Simulation summary

compound; system; functional; remark; result
OH-terminated α-cristobalite SiO₂(101) bearing 4.9 single Si–OH groups per square nanometer; "C atom (in a molecule with no bond to the surface; bonded to 3 H and N; one of 2 alike) of intact adsorbed HNMe2, adsorbed at an areal density of 0.61/nm²"; r²SCAN+rVV10; -; "d_min(C–H) 1.09 Å; maximum C–H bond length 1.10 Å; d(C–N) 1.46 Å; z − z(top heavy atom of the adsorbate-free surface) 1.4 Å"
a-HfO₂ (6.7 OH/nm²); "C atom (bonded to 3 H and C; one of 3 alike) of intact adsorbed AlEt3, adsorbed at an areal density of 0.84/nm²"; r²SCAN+rVV10; one small patch, and a learned potential made the glass; "d_min(C–H) 1.09 Å; maximum C–H bond length 1.10 Å; d_C-C 1.54 Å; z − z(top heavy atom of the adsorbate-free surface) 0.9 Å"